Calculated properties

| crystal | symmetry | case | functional | remark | result |
|---|---|---|---|---|---|
| aqueous reaction CH3COOH + Ga(OH)2(PH2)(H2O) → Ga(OH)2(OC(O)(CH3))(H2O) + PH3 | - | 1 molar in pure water, molecules treated as undissociated, explicit solvent omitted | r2SCAN-D4/SMD//B3LYP-D4 | checked against only a few measurements | reaction free energy at 25 °C -35.8 kJ/mol |
| amorphous SiO2 network | - | reaction Si-O + HCl → Si-Cl + H-O of one molecule with one Si-O bond, one bond chosen as representative, 1.61 Å long, coordination 4 O at the attacked Si and 2 Si at the leaving O, angle at that O 158° | r2SCAN on r2SCAN+rVV10 geometries | not checked against measurements; a learned potential made the glass | initial-state energy (molecule next to the bond) referenced to the free gas and the bare glass 0.29 eV |
| gas-phase dissociative electron attachment e⁻ + AlMeI2 → AlI2⁻ + CH3 | - | - | B2GP-PLYP-D3(BJ)//ωB97X-D3(BJ) | not checked against measurements | thermochemical threshold Eth(0 K) 0.77 eV |
| low-density a-InGaZnO4 model with ρ = 4.75 g·cm⁻³ | - | O atom (neighbours Ga at 1.92 Å (which has 3 O), Zn at 2.03 Å (4 O), In at 2.23 Å (5 O), In at 2.33 Å (5 O); 2.68 Å from the defect) at interstitial H (charge -1; as H on metal; nearest metals Ga at 1.6 Å, In at 2.2 Å, Zn at 3.5 Å, Zn at 3.8 Å and In at 4.0 Å) | DFT-r2SCAN | such values missed their lab check; a learned potential made the glass; usually not the lowest form at this charge | nuclear quadrupole coupling constant C_Q of ¹⁷O -3.18 MHz; EFG asymmetry parameter η 0.65 |
| amorphous SiO2 with one OH group to six Si (modelled as Si36O75H6) | - | reaction Si-O + HF → Si-F + H-O of one molecule with one Si-O bond, at one 1.61 Å bond picked as typical, with the attacked Si bonded to 4 O, and the leaving O to 2 Si at an angle of 156° to the bond | PBE0-D3(BJ) on r2SCAN+rVV10 geometries | the glass is a bond-switching model | calculated Γ-point band gap of the cell before the molecule is introduced 8.18 eV; calculated Γ–Γ gap of the periodic cell at the reactant-complex geometry 8.18 eV |
| CuAu-ordered GaAlAs2 | - | interstitial Cr, ordered phase of the alloy | DFT-r2SCAN | - | dNN(Cr–Ga) at q = 0 2.50 Å |
| TiCl4 on GaN(10-10) capped by one F per surface Ga and one H per surface N | - | non-dissociative adsorption, θ = 1.01 nm⁻² | ωB97M-V//r2SCAN+rVV10 | not checked against measurements; at best metastable, as a reacted form is lower in r2SCAN+rVV10 | E_ads (negative for stable adsorption) -1.15 eV |
| reaction BH2(AsH3)(g) → BH(AsH3)(g) + H(g) | - | - | B2GP-PLYP-D3(BJ)//ωB97X-D3(BJ) | not checked against measurements; a ground state's spin is unsure; a species has a lower, rearranged form; the neutral has a lower form | BDE(0 K) 4.23 eV |
| H-terminated Si(110) (one H per surface Si atom) | - | etch step Cl2(g) → Cl (on a further Si) + Cl (on the site's own Si and its neighbour H), with the surface's Si-H (the named bond) parted (the first reaction of Cl2 near the Si-H end group's bond of (*Si)(*SiH)2SiH), 1.25 nm² slab model | HSE06-D3(BJ)//r2SCAN+rVV10 | its k-points omit Γ, so the gap may be too wide | calculated gap between the highest occupied and lowest unoccupied levels of the thin slab before reaction, including surface states 2.51 eV; highest occupied level of the slab relative to the vacuum level before reaction -5.54 eV; E_LUMO − E_vac of the slab before reaction -3.03 eV; calculated electronic band gap of the thin slab in the transition structure, with surface states included 1.98 eV; calculated post-reaction thin-slab bandgap (products adsorbed, surface states included) 1.69 eV |
| monoclinic (P21/c) ZrO2 with In on 6.25% of the cation sites and compensating vacancies on 1.56% of the O sites | - | clamped to the polar phase's (001) plane at +2% biaxial strain, in its own lowest orientation, one quasi-random Zr30In2O63 cell | DFT-PBEsol | not checked against measurements | shortest pseudocubic lattice parameter 5.152 Å; intermediate pseudocubic lattice constant 5.161 Å; longest pseudocubic lattice constant 5.362 Å |
| hydroxyl-covered monoclinic ZrO2(-111) with a bridging OH density of 4.5 × 10¹⁴ cm⁻² | - | C atom (in C7H12HfNO; bonded to 3 H and N; one of 2 alike) of the adsorbed product of the step O-Hf(C5H5)(NMe2)2* + H2O → O-Hf(C5H5)(NMe2)(OH)* + HNMe2 (earlier: HfCp(NMe2)3 binds at O-H and loses NMe2 as HNMe2), adsorbate coverage of 0.75 per nm² | HSE06 ΔSCF on r2SCAN+rVV10 geometries | not checked against measurements; the product may have lower forms | binding-energy shift of the C 1s photoelectron line from that of C with 3 H and one N as bonded neighbours in the gaseous HfCp(NMe2)3 precursor -0.52 eV |
| gas-phase dissociation Hf(MeCp)2(OMe) → Hf(MeCp)(OMe) + MeCp | - | - | ωB97M-V//ωB97X-D3(BJ) | not checked against measurements; spin-contaminated | BDE(0 K) 4.33 eV |
| NH2/bixbyite-In2O3(111) (clean surface) | - | non-dissociative adsorption, θ = 0.56 nm⁻² | r2SCAN+rVV10 | a self-trapped state could be lower; the gap nearly closes, so it's sensitive to the cell and method; a bond of the surface opens | Ec^nl contribution to E_ads -0.17 eV; change in zero-point vibrational energy on adsorption 0.27 eV; highest harmonic wavenumber of the adsorbate 3471 cm-1 |
| otherwise H-covered AlN(0001) | - | reaction NH2* + H* → NH3(g) (recombinative desorption) at two neighbouring top atoms (Al-NH2 and Al-H), H on three top atoms in four, 1.00 nm² cell | r2SCAN+rVV10 | not checked against measurements; the path was followed in a higher electronic state; the surface rearranged as it relaxed | reaction energy (to the adsorbed products, before desorption) 1.81 eV; desorption energy of the gas-phase product 2.40 eV |
| a-TiO2 (4.1 OH/nm²) | - | (cyclopentadienyl)trimethoxohafnium adsorbed, slab cell with a surface area of 1.46 nm² | ωB97M-V//r2SCAN+rVV10 | not checked against measurements; one patch of a glass that a learned potential made | adsorption energy for molecular (undissociated) adsorption, negative if favourable -2.40 eV |
| H at the (11-23)[1-100] symmetric tilt grain boundary in hcp Ru | - | interstitial, 1.21 solute atoms per nm² | LAK + Landauer transport | the same calculation in r2SCAN missed its lab check on pure metals' clean boundaries; may not be converged | solute contribution to the specific grain boundary resistance -0.006 fΩ m²; Sharvin-corrected specific resistance 0.651 fΩ m²; average reflection probability R 53.3 %; Landauer G/A 0.8177 ×10¹⁵ S/m² |
| Si-terminated IrSi(011) slab (axes b < a < c) carrying adsorbed HI | - | - | RPBE//rev-vdW-DF2 | the same calculation in rev-vdW-DF2 missed its lab check; some starts fell apart, so it may be short-lived | adsorption energy (negative values indicate binding) 0.12 eV |
| amorphous In-Ga-Zn oxide (In:Ga:Zn = 10:1:1) | - | In atom (bonded to 6 O; 2.82 Å from the defect) at interstitial H (charge +1; as a hydroxyl; nearest metals Zn at 2.2 Å, In at 2.6 Å, In at 2.7 Å, In at 2.8 Å and In at 2.9 Å) | DFT-r2SCAN | not checked against measurements; a learned potential made the glass; without the cell's charged background, about 0.2 eV higher per unit of positive charge; with the core hole its sign may differ | initial-state In 1s core-level shift (CLS) from the mean In binding energy in the defect-free film 0.28 eV; initial-state ΔBE(In 1s) vs. the same atom without the defect 0.24 eV |
| the reaction MoOCl4* + SiH3* → MoOCl3* + SiH3Cl* on Si-terminated Mo5Si3(110) | - | - | optB88-vdW//rev-vdW-DF2 | the same calculation in rev-vdW-DF2 missed its lab check; further bonds break past the saddle | transition-state energy relative to the separately adsorbed reactants 1.55 eV |
| gas-phase ligand exchange between WF6 and SiH2Cl2 to form WClF5 and SiH2ClF | - | - | transition-state theory with Eckart tunneling on PW6B95-D3(BJ)//ωB97X-D3(BJ) | not checked against measurements | log10 rate constant (cm3 molecule-1 s-1, 100 °C, high-P limit) -30.8; log10 rate constant (cm3 molecule-1 s-1, 200 °C, high-P limit) -27.4; log10 rate constant (cm3 molecule-1 s-1, 300 °C, high-P limit) -25.1; log10 rate constant (cm3 molecule-1 s-1, 400 °C, high-P limit) -23.5 |
| fcc Cu(111) / fluorite AuAl2(110) junction | - | bottom-to-top order, 14:3 surface-cell match, maximum strain 1.5%, 4° twist between close-packed rows of successive crystals | RPBE | the same calculation in r2SCAN missed its lab check; an idealized interface | adhesion work of AuAl2 atop Cu 1.87 J/m^2 |
| clean GaN(0001)-2×2 with Ga adatoms, strained by −3.0% in its plane | - | neutral In atom on Ga's site, 0.99 nm² cell | r2SCAN+rVV10 | - | Bader charge of the In atom (in an adatom's place) 0.08 e; Bader charge of the In atom (in the top atomic layer (a site that bears an adatom)) 0.88 e; Bader charge of the In atom (in the top atomic layer (a threefold site)) 1.28 e; Bader charge of the In atom (in the third atomic layer) 1.57 e; Bader charge of the In atom (in the fifth atomic layer) 1.58 e |
| CH2NH* dissociation to CHNH* + H* on the RhAl(110) surface exposing both Al and Rh | - | - | harmonic transition-state theory on r2SCAN+rVV10//rev-vdW-DF2 | the same calculation in rev-vdW-DF2 missed its lab check on barriers | log10(kf/s⁻¹) at 200 °C 11.9; log10(kf/s⁻¹) at 300 °C 12.1; log10(kf/s⁻¹) at 400 °C 12.3; lg(k_rev/s⁻¹) at 300 °C, site-normalised, unit coverages 7.4; log₁₀ of the surface reaction probability per collision from the gas phase at 300 °C 0.0 |
| Ti-doped polar orthorhombic HfO2 (Pca2₁) with Ti on 12.5% of cation sites | - | (111) film, -2% biaxial strain, one Hf28Ti4O64 SQS | DFT (LDA) | not checked against measurements | average low-frequency dielectric constant at constant strain 22.7; through-thickness static dielectric constant at fixed strain 24.5; ⟨ε∞⟩ 5.50; ε11^S (static, a = long axis) 20.6; low-frequency dielectric constant along [010], clamped cell 25.1; static dielectric constant along the polar c axis at fixed strain 22.5 |
| single gas-phase pair of neutral O and Ga atoms | - | unrestricted formalism, lowest electronic state obtained | scalar-relativistic r2SCAN | - | mean-square total spin ⟨S²⟩ at a distance of 0.9 Å 0.75; mean-square total spin ⟨S²⟩ at a distance of 1 Å 0.75; mean-square total spin ⟨S²⟩ at a distance of 1.1 Å 0.75; mean-square total spin ⟨S²⟩ at a distance of 1.2 Å 0.75; mean-square total spin ⟨S²⟩ at a distance of 1.3 Å 0.75; mean-square total spin ⟨S²⟩ at a distance of 1.4 Å 0.76 |
| reaction SiHFCl2(g) → SiHCl2(g) + F(g) | - | - | CCSD(T)//ωB97X-D3(BJ) | not checked against measurements | BDE(0 K) 6.70 eV |
| beta-Si3N4 | P63/m | Si-site Sb, total spin moment of 1 μB in the -2 charge state and 0 μB in the -3 charge state | DFT-r2SCAN | it has rearranged away from the named sites; one vibration describes it poorly; such barriers missed their lab check, and real ones can be far lower | classical barrier to electron trapping by the defect in charge state -2, from configuration-coordinate curves 0.23 eV; Marcus barrier for conduction-band electron capture by the -2 charge state 0.16 eV; Marcus activation energy for hole capture by the defect in charge state -3 2.10 eV |
| WC | P-6m2 | (0001) surface, WC-type structure, 17.0 Å slab, with a stepped cut in a cell of 5.82 × 5.82 Å at 60°, on one of the slab's two faces, for the W atom 1.41 Å below the outermost atom | DFT-r2SCAN | - | q_Bader 1.14 e; d_min(W-C) 2.142 Å |
| reaction Ta(CF3)F4(g) → Ta(CF3)F3(g) + F(g) | - | - | B2GP-PLYP-D3(BJ)//ωB97X-D3(BJ) | not checked against measurements | BDE(0 K) 5.99 eV |
| bare W(110) | - | one impact of a neutral 15 eV Ar atom, incident along the normal, aimed at a point 0.1 Å from the middle of the widest gap between the top atoms, on a line that passes 1.57 Å from W at the top and 1.73 Å from W at the top, slab at 0 K, at the moment of the greatest force on the projectile | DFT-r2SCAN | not checked against measurements; one trajectory, not a mean | potential energy V (zero for the slab at rest with the projectile far away) 12.20 eV |
| amorphous 1:2:1 indium-gallium-zinc oxide | - | In atom (neighbours O at 2.07, 2.07, 2.13, 2.22, 2.40 and 2.47 Å; nearest metal Ga at 3.11 Å; 4.64 Å from the defect) at an O vacancy (charge +1; the missing O was bonded to 1 In and 2 Ga; nearest metals Ga at 1.6 Å, Ga at 2.8 Å, In at 2.8 Å, In at 2.9 Å and Zn at 3.2 Å) | HSE06 on r2SCAN geometries | not checked against measurements; a learned potential made the glass; this method's Ga and In couplings were 30 to 70% too small in two measured radicals; the isotropic part lacks core polarization; this form is never the stable one in HSE06 | isotropic hyperfine constant A_iso of ¹¹⁵In 137 MHz; principal value of A(¹¹⁵In) with the smallest magnitude 136 MHz; intermediate-magnitude principal value of the ¹¹⁵In hyperfine tensor 136 MHz; ¹¹⁵In hyperfine coupling tensor principal component (largest in magnitude) 139 MHz |
| H at an interstitial site in amorphous In-Ga-Zn oxide (In:Ga:Zn = 4:1:1 at. ratio) | - | mean over 9 sites with 1×In + 1×Zn around each | DFT-HSE06 | a learned potential made the glass; not checked against measurements; in r2SCAN it would probably ionise first at some sites | lowest single-jump barrier, M–H → M′–H, charge -1 0.73 eV |